First-principles data

formula, symmetry, system, theory, remark, result
"Si–Ge hydrolysis (cluster: Si(GeH₃)(OH)₂-GeH₃, model for: SiGe, reagent and solvent: water)", -, "pure water, 3 explicit water molecules added, via the associative pathway", PBE0-D3(BJ)/SMD//B3LYP-D4, this method missed its lab check, "Gibbs energy of the reactant complex relative to the separated reactants (25 °C) 6.1 kJ/mol; Gibbs energy of the first intermediate relative to the separated reactants (adduct, 25 °C) 67.9 kJ/mol; Gibbs energy of the second transition state relative to the separated reactants (Si-Ge breaks, 25 °C) 73.5 kJ/mol; Gibbs energy of the second intermediate relative to the separated reactants (with the bond broken and a new group on the center, 25 °C) 51.6 kJ/mol; Gibbs energy of the product complex relative to the separated reactants (25 °C) -64.6 kJ/mol"
pristine p(2×2)-reconstructed Si(100) with buckled dimers, -, "surface Si atom (bonded to 3 Si, and to O of the adsorbate; 0.4 Å below the adsorbate-free surface's top heavy atom) beside intact adsorbed SiMe3(OH), surface coverage 0.85 nm⁻²", r2SCAN on r2SCAN+rVV10 geometries, "at best metastable, as a reacted form is lower", "Bader charge of Si (ground state) 0.24 e; Bader charge of Si (with the core hole, counting its charge) -0.50 e"
an O vacancy with added NH near the interface of amorphous Al2O3 on amorphous In3GaZn2O8, -, 0.4 Å into the amorphous In3GaZn2O8 from interface 1, HISS, one site in one model; the glass itself may hold the carrier; includes a wider rearrangement of the stack; the same calculation in HSE06 missed its lab check, transition level above valence band of amorphous In3GaZn2O8 (+4/+3) 0.67 eV
atomic H on PF₃-precovered Rh(111) (3.0 PF₃/nm²), -, slab cell with a surface area of 1.01 nm², rev-vdW-DF2, this method missed its lab check on clean surfaces, formation energy (against H2(g)) -0.51 eV; change in adsorption energy from the clean surface (positive if weaker) 0.01 eV
amorphous InGaZnO4 of low density (5.53 g/cm³), -, "Ga atom (bonded to 5 O; 3.65 Å from the defect) at interstitial H (charge -1; as H on metal; nearest metals Ga at 1.7 Å, Zn at 1.8 Å, Zn at 2.1 Å, Zn at 3.3 Å and Ga at 3.7 Å)", HSE06 on r2SCAN geometries, such values missed their lab check; a learned potential made the glass; usually not the lowest form at this charge; includes a lasting rearrangement of the glass, quadrupole coupling C_Q of ⁷¹Ga -26.1 MHz
Bi at the Cu(111)/bcc Ta(110) coincidence interface, -, "substituting on the most compressed Cu site, one solute atom per 0.78 nm², matched at 14:10 surface cells, rotated by 10.2°, Ta strained by 3.1% and -2.7%", r2SCAN, "not checked against measurements; an idealized interface, with no sites tried inside the Ta", segregation energy from a substitutional site in bulk Cu (negative if bound) 0.17 eV
gaseous TaMe, -, name: methyltantalum, ωB97M-V//ωB97X-D3(BJ), -, electronic energy of the quintet relative to the triplet 0.49 eV
bulk crystalline SnF₄, I4/mmm, etch reaction SnF4(s) + 2 HNMe2(g) → SnF2(NMe2)2(g) + 2 HF(g), RPBE//r2SCAN+rVV10, only r2SCAN+rVV10 has a lab check's verdict, overall reaction energy per atom removed 1.32 eV
copper dialuminide, "I4/mcm, tetragonal", "freestanding (110) thin film (t = 1.84 nm), 17-layer slab, Al-terminated on both sides, outermost Al–Al interlayer spacing 1.35 Å before relaxation, ordered O adlayer on the top surface at 4.9 atoms/nm², transport along [11̄1̄] at 300 K", PBEsol on rescaled r2SCAN geometries, not checked against measurements, ballistic conductance per width (Fermi level shifted by -0.2 eV) 14.2 G₀/nm; ballistic conductance per width (Fermi level shifted by -0.1 eV) 13.9 G₀/nm; ballistic conductance per width (Fermi level shifted by +0.1 eV) 14.2 G₀/nm; ballistic conductance per width (Fermi level shifted by +0.2 eV) 14.2 G₀/nm
amorphous In-Zn oxide (In:Zn = 1:3), -, "O atom (bonded to 4 Zn; to 1 In and 3 Zn without the defect; 3.00 Å from the defect) at an O vacancy (charge 0; the missing O was bonded to 1 In and 3 Zn; nearest metals In at 1.7 Å, Zn at 1.8 Å, Zn at 1.9 Å, Zn at 2.3 Å and Zn at 3.4 Å)", r2SCAN, not checked against measurements; a learned potential made the glass; with the core hole its sign may differ, initial-state O 1s binding-energy shift (relative to its element's mean in the defect-free film) -0.52 eV; initial-state O 1s binding-energy shift (relative to the same atom without the defect) -0.10 eV
B on Si's site with added H near the interface of HfO2/SiO2 on Si0.75Ge0.25(001) strained to Si, -, "interface 1 (upper (001) face of Si₀.₇₅Ge₀.₂₅ under SiO₂), 3.1 Å into Si₀.₇₅Ge₀.₂₅", r2SCAN, one site in one model; one charge is only metastable; the same calculation in HSE06 missed its lab check, transition level above valence band of Si0.75Ge0.25 (0/-1) 0.64 eV
amorphous SiO2 with 4.1 OH per nm², -, "etch step (*O)3Si(OH) + HF(g) + HF(g) → (*O)2SiF(OH) + *OH + HF(g) (HF breaking the Si-O back bond, with a second HF as the proton's relay), at a site where one Si atom starts bonded to O at 1.60, O at 1.63, O at 1.64, O at 1.64 Å, 1.45 nm² cell", r2SCAN+rVV10, "not checked against measurements; one patch of a glass that a learned potential made; one site of one small amorphous model; the surface is metastable, as it has a lower form", "co-adsorption energy of both molecules before reaction (negative if bound) -1.07 eV; reaction energy (from the separated reactants to the separated products) -1.09 eV; reaction energy (from the separated reactants to the separated products, at the best site found) -1.68 eV; reaction energy (from the separated reactants to the adsorbed products, before desorption) -1.35 eV"
β-Si3N4(0001) with 6.0 Cl and 6.0 NH per nm², -, "recoil ejection of H from the surface, H bonded to 1 surface N atom and 1.01 Å lower than the highest atom, initial velocity along the outward normal, 1.50 nm² supercell, T = 0 K", r2SCAN molecular dynamics, "not checked against measurements; from the kinematics of one elastic head-on hit from behind, so not a sputtering threshold", minimum He ion energy to give the threshold recoil 8.18 eV; minimum Ne ion energy to give the threshold recoil 29.0 eV; minimum Ar ion energy to give the threshold recoil 54.8 eV; minimum Kr ion energy to give the threshold recoil 112 eV; minimum Xe ion energy to give the threshold recoil 174 eV; minimum electron energy to give the threshold recoil 2.41 keV
the reaction CH2CH* + O* → C2H2* + OH* on Ir(111), -, -, RPBE//rev-vdW-DF2, -, activation barrier from the separately adsorbed reactants 1.30 eV
HBr-mediated Ge–O bond scission in the GeO₂ model cluster Ge(OH)₃-OGe(OH)₃ in water, -, "explicit solvation by 3 extra waters, 1 molar etchant in preassociated form, associative channel", ωB97M-V/SMD//B3LYP-D4, this method missed its lab check, "Gibbs energy barrier at 25 °C (largest rise from the reactants or any minimum reached first) 35.6 kJ/mol; log10 of the Eyring rate per bond in s⁻¹ (25 °C, 1 mol/L of preassociated etchant) 6.6"
splitting of NiCl(g) into atomic nickel and atomic chlorine, -, -, CCSD(T)//ωB97X-D3(BJ), not checked against measurements, bond dissociation energy at 0 K 3.79 eV